Simulation summary

Within r2SCAN molecular dynamics, the gallium recoil atom in InGaAs₂ (indium gallium arsenide) (CuAu-ordered zinc blende structure, bonded to 4 As, 144-atom cell at 0 K, kicked along [-0.61 -1 0.69], 12° from pointing at a bonded neighbour, on a line that passes 0.5 Å from the As atom 2.4 Å ahead, one trajectory after a recoil of 15.7 eV) is found to have an excess potential energy over the defect-free crystal at t = 6.45 fs of 1.13 eV, an excess potential energy over the defect-free crystal at t = 8.22 fs of 2.03 eV, an excess potential energy over the defect-free crystal at t = 11.99 fs of 4.99 eV, an excess potential energy over the defect-free crystal at t = 19.53 fs of 8.06 eV, an excess potential energy over the defect-free crystal at t = 27.42 fs of 3.48 eV and an excess potential energy over the defect-free crystal at t = 38.16 fs of 3.33 eV.